Compound & System & Method & Remark & ⁷¹Ga quadrupole coupling constant (C_Q) [MHz] & Quadrupole asymmetry parameter η \\
\hline
InGaZnO4 in the amorphous state & Ga atom (bonded to 5 O; 3.64 Å from the defect) at an O vacancy holding one H (charge +1; as H on metal; the missing O was bonded to 1 In, 1 Ga and 1 Zn; nearest metals Ga at 1.8 Å, Zn at 2.1 Å, In at 2.4 Å, Zn at 3.0 Å and Ga at 3.5 Å) & r2SCAN meta-GGA & such values missed their lab check; a learned potential made the glass; includes a lasting rearrangement of the glass & -13.4 & 0.07 \\